DFT results

formula  system  theory  remark  ΔΔE_ads vs. clean surface (positive = weaker binding) [eV]
Rh(hfac)(CO)2 adsorbed on Rh(111) precovered with 11.4 Al per nm²  1.57 nm² cell, hfac: hexafluoroacetylacetonate  rev-vdW-DF2  this method missed its lab check on clean surfaces; the surface itself rearranges; it may split as it lands; the layer has a lower arrangement that the search missed; the search may have missed a lower arrangement of the layer; it binds differently on the clean surface  -1.99
CH$_{3}$CH(CH$_{3}$)OH adsorbed on the (0001) face of ruthenium with an existing adlayer of 2.5 acac/nm²  1.59 nm² cell, acac: acetylacetonate  r²SCAN+rVV10//rev-vdW-DF2  the same calculation in rev-vdW-DF2 missed its lab check on clean surfaces; the clean surface's cell may differ in width  0.23
MoH2Cp2 adsorbed on Mo(321) precovered with 6.6 CO per nm²  1.67 nm² cell  rev-vdW-DF2  this method missed its lab check on clean surfaces; an adsorbate's ring lies on the surface, and has nearly left its metal; it may split as it lands  1.00
CH3CH2O adsorbed on Ir(111) precovered with 1.9 (EtCp) per nm²  1.61 nm² cell  optB88-vdW//rev-vdW-DF2  the same calculation in rev-vdW-DF2 missed its lab check on clean surfaces; the clean surface's cell may differ in width  -0.01